SnPb₃CGe₃ (P3m1, no. 156) by DFT-PBEsol → mean density of states in a window of roughly ±0.2 eV centred on E_F 0.300 states/eV per atom
ordered Sr₀.₅Ca₀.₅Au (Fm-3m, no. 225) by DFT-PBEsol → mean density of states in a window of roughly ±0.2 eV centred on E_F 0.669 states/eV per atom, Fermi velocity averaged over the Fermi surface 6.610 10⁵ m/s, shear modulus (VRH average) 19.55 GPa, Young's modulus E in the Hill approximation 51.96 GPa, single-crystal elastic constant C11 75.51 GPa, single-crystal elastic constant C12 38.22 GPa
TiAuAl₂ (P4/mmm, no. 123) by DFT (r2SCAN) → mean density of states in a window of roughly ±0.2 eV centred on E_F 0.436 states/eV per atom, Fermi velocity averaged over the Fermi surface 5.328 10⁵ m/s, free-carrier plasma energy averaged over all directions 4.776 eV, in-plane Drude plasma frequency 4.572 eV, ω_p ∥ c 5.160 eV, (ρλ)_avg over directions 12.78 10⁻¹⁶ Ω m²
Y₂SnN₂ (I4/mmm, no. 139) by HISS+SOC → mean density of states in a window of roughly ±0.2 eV centred on E_F 0.112 states/eV per atom
Zr3In2Zn (P4/mmm) by HSEsol → mean density of states in a window of roughly ±0.2 eV centred on E_F 0.510 states/eV per atom
ZrNiCuIn (F-43m, no. 216) by DFT (LDA) → mean density of states in a window of roughly ±0.2 eV centred on E_F 0.412 states/eV per atom, Fermi velocity averaged over the Fermi surface 4.076 10⁵ m/s
WRuAl₂ (Amm2, no. 38), on the lattice of WRuIr2 by rev-vdW-DF2 → mean density of states in a window of roughly ±0.2 eV centred on E_F 0.750 states/eV per atom
SrAg₂GaSn (I4mm, no. 107) by hybrid DFT (HSE06) → mean density of states in a window of roughly ±0.2 eV centred on E_F 0.362 states/eV per atom
zirconium nickel tin (ZrNiSn) (P6₃mc, no. 186), on the lattice of ZrPdSn by DFT-PBEsol → mean density of states in a window of roughly ±0.2 eV centred on E_F 0.252 states/eV per atom, in-plane Drude plasma frequency 1.710 eV, (ρλ)_avg over directions 70.46 10⁻¹⁶ Ω m², ρ_0λ within the basal plane 61.18 10⁻¹⁶ Ω m²
MnPb₂ (I4/mcm, no. 140) by optB86b-vdW → mean density of states in a window of roughly ±0.2 eV centred on E_F 0.701 states/eV per atom, highest spin magnetic moment among all atomic sites 3.583 Bohr magnetons
MnNiCu2 (I4/mmm) by vdW-DF-cx → mean density of states in a window of roughly ±0.2 eV centred on E_F 0.460 states/eV per atom, Fermi velocity averaged over the Fermi surface 4.980 10⁵ m/s, DOS spin polarization near E_F -8.82 %, highest spin magnetic moment among all atomic sites 3.462 Bohr magnetons
palladium (Pd) by WC → mean density of states in a window of roughly ±0.2 eV centred on E_F 2.294 states/eV per atom, Fermi velocity averaged over the Fermi surface 2.886 10⁵ m/s, free-carrier plasma energy averaged over all directions 7.252 eV, (ρλ)_avg over directions 4.177 10⁻¹⁶ Ω m²; vs experimental value: plasma energy = 6.5 eV (crystalline, Drude range up to 0.16 eV, damping 0.16 eV, optical)
ZrAgGa2 (P4/mmm), +3% biaxial strain in the (001) plane by hybrid DFT (HSE06) → mean density of states in a window of roughly ±0.2 eV centred on E_F 0.299 states/eV per atom, Fermi velocity averaged over the Fermi surface 7.762 10⁵ m/s, average in-plane stress (σ_xx + σ_yy)/2 (tensile > 0) 4.088 GPa
NiSnSb (R-3m, no. 166) by SCAN+rVV10 → mean density of states in a window of roughly ±0.2 eV centred on E_F 0.489 states/eV per atom
Sc₄Cu₃ (R-3m, no. 166) by r2SCAN+SOC → mean density of states in a window of roughly ±0.2 eV centred on E_F 0.811 states/eV per atom
BaLa2Ag3 (P4/mmm) by hybrid DFT (HSE06) → mean density of states in a window of roughly ±0.2 eV centred on E_F 0.765 states/eV per atom, shear modulus (VRH average) 16.14 GPa, Young's modulus E in the Hill approximation 42.39 GPa, single-crystal elastic constant C11 54.54 GPa, single-crystal elastic constant C12 28.33 GPa, single-crystal elastic constant C13 28.29 GPa
TiRh₇ (Fm-3m, no. 225), +2% biaxial strain in the (001) plane by WC → mean density of states in a window of roughly ±0.2 eV centred on E_F 0.933 states/eV per atom
Ti₄RuPd (P4/mmm, no. 123) by HISS (remark: doubtful: the average over energy may be far from the value at the Fermi level itself, and can even change the other way) → mean density of states in a window of roughly ±0.2 eV centred on E_F 0.497 states/eV per atom
Heusler MgNi₂In by hybrid DFT (HSE06) → mean density of states in a window of roughly ±0.2 eV centred on E_F 0.406 states/eV per atom, Fermi velocity averaged over the Fermi surface 8.450 10⁵ m/s
δ-AuSn (P63/mmc), +2.4% biaxial strain in the (0001) plane by DFT-PBEsol → mean density of states in a window of roughly ±0.2 eV centred on E_F 0.341 states/eV per atom, Fermi velocity averaged over the Fermi surface 11.25 10⁵ m/s, average in-plane stress (σ_xx + σ_yy)/2 (tensile > 0) 3.483 GPa
hexagonal InFeO₃, at 9 GPa by WC (remark: not the ground state) → mean density of states in a window of roughly ±0.2 eV centred on E_F 0.560 states/eV per atom, DOS spin polarization near E_F 34.43 %, highest spin magnetic moment among all atomic sites 3.709 Bohr magnetons
MnSn (P2₁3, no. 198) by DFT-PBEsol → mean density of states in a window of roughly ±0.2 eV centred on E_F 0.554 states/eV per atom, DOS spin polarization near E_F -32.09 %, highest spin magnetic moment among all atomic sites 2.408 Bohr magnetons
Eu₂Pd₃ (Immm, no. 71) by BEEF-vdW → mean density of states in a window of roughly ±0.2 eV centred on E_F 3.823 states/eV per atom, DOS spin polarization near E_F 92.10 %, highest spin magnetic moment among all atomic sites 6.602 Bohr magnetons
NbW (Amm2, no. 38) by hybrid DFT (HSE06) (remark: doubtful) → mean density of states in a window of roughly ±0.2 eV centred on E_F 0.677 states/eV per atom
YTiAg₄ (Cmmm, no. 65) by DFT-PBEsol → mean density of states in a window of roughly ±0.2 eV centred on E_F 0.628 states/eV per atom, DOS spin polarization near E_F 34.56 %, shear modulus (VRH average) 27.45 GPa, Young's modulus E in the Hill approximation 75.76 GPa, highest spin magnetic moment among all atomic sites 0.546 Bohr magnetons, free-carrier plasma energy averaged over all directions 2.902 eV
ScPdCdZn (F-43m) by DFT (r2SCAN) → mean density of states in a window of roughly ±0.2 eV centred on E_F 0.543 states/eV per atom, Fermi velocity averaged over the Fermi surface 5.781 10⁵ m/s, free-carrier plasma energy averaged over all directions 5.362 eV, (ρλ)_avg over directions 10.69 10⁻¹⁶ Ω m²
V2CGe (R3m) by DFT (LDA) → mean density of states in a window of roughly ±0.2 eV centred on E_F 0.676 states/eV per atom, Fermi velocity averaged over the Fermi surface 3.035 10⁵ m/s
WSiC2 (Pmc21) by vdW-DF3-opt2 → mean density of states in a window of roughly ±0.2 eV centred on E_F 0.314 states/eV per atom
PdCu (R-3m, no. 166), on the lattice of PdAg by vdW-DF-cx → mean density of states in a window of roughly ±0.2 eV centred on E_F 0.547 states/eV per atom, Fermi velocity averaged over the Fermi surface 5.863 10⁵ m/s
HfZrPb (P4/nmm, no. 129) by DFT (r2SCAN) → mean density of states in a window of roughly ±0.2 eV centred on E_F 0.688 states/eV per atom
VMo₂ (P-3m1, no. 164) by hybrid DFT (HSE06) → mean density of states in a window of roughly ±0.2 eV centred on E_F 0.471 states/eV per atom, Fermi velocity averaged over the Fermi surface 7.261 10⁵ m/s
Ru₅Ni (P-6m2, no. 187), +1.2% uniaxial strain along [1-100] by DFT (r2SCAN) → mean density of states in a window of roughly ±0.2 eV centred on E_F 0.922 states/eV per atom, strain energy E_s 2.587 meV/atom, σ (uniaxial, tension positive) 5.295 GPa